Calculated properties

crystal  system  functional  remark  result
fully CH3-capped Si(111) (1:1 ratio of CH3 to top-layer Si)  etch step (*Si)3Si(CH3) + HBr(g) → (*Si)2SiBr(CH3) + *SiH (HBr breaking the Si-Si back bond), simulation cell of 1.15 nm²  RPBE//r2SCAN+rVV10  not checked against measurements  energy of adsorption before reaction (negative = favourable) 0.06 eV; E(product) − E(separated reactants) 2.21 eV
α-cristobalite SiO2(101) at a hydroxyl coverage of 4.9 nm⁻² (one OH per silanol Si)  reaction O-H* + SiMe(NMe2)3 → O-SiMe(NMe2)2* + HNMe2 (first ligand exchange), in-plane supercell area of 1.63 nm²  r2SCAN+rVV10  not checked against measurements  pre-reaction adsorption energy (negative = energetically favorable) -1.07 eV; energy of reaction ΔE_r (reactants and products both separated) -1.10 eV; reaction energy from separated reactants to separated products at the most favorable site found -1.38 eV; relative energy of the adsorbed product state before desorption (separated reactants = 0) -1.45 eV; desorption energy of the gaseous byproduct 0.35 eV
β-Si3N4(0001) with 6.0 NH2 and 6.0 NH per nm²  reaction N-H* + SiHCl3 → N-SiHCl2* + HCl (first ligand exchange), 1.50 nm² cell  ωB97M-V//r2SCAN+rVV10 with a CCSD(T) cluster correction  not checked against measurements  ΔE_ads before reaction (negative if bound) -0.69 eV; E_rxn (separated products vs. separated reactants) -0.27 eV; energy change from separated reactants to products still adsorbed on the surface -0.76 eV; desorption energy E_des (gaseous product) 0.49 eV
clean Ge(001) 2×1  reaction GeH3SiH3(g) → GeH3* + SiH3* (dissociative adsorption; the two halves go to facing atoms of two dimer rows) at whichever two nearby dimer atoms give the lowest path (bare Ge and bare Ge), A = 2.56 nm² per surface cell  HSE06-D3(BJ)//r2SCAN+rVV10  not checked against measurements  ΔE_ads before reaction (negative if bound) -0.78 eV; energy of the product relative to the separated reactants -1.67 eV; energy of the product at the best site found, relative to the separated reactants -2.13 eV